Computed values

When Sb2Te3 in R-3m (tetradymite structure, in tension along [2-1-10], other stresses relaxed) is calculated with r2SCAN+rVV10 (remark: past the first instability in r2SCAN+rVV10), the length of the most stretched Sb–Te bond at 7.5% tensile strain is 3.212 Å, the length of the most stretched Sb–Te bond at 10% tensile strain is 3.232 Å, the length of the most stretched Sb–Te bond at 12.5% tensile strain is 3.246 Å, the length of the most stretched Sb–Te bond at 13.8% tensile strain is 3.250 Å, the length of the most stretched Sb–Te bond at 15% tensile strain is 3.256 Å and the length of the most stretched Sb–Te bond at 17.5% tensile strain is 3.274 Å.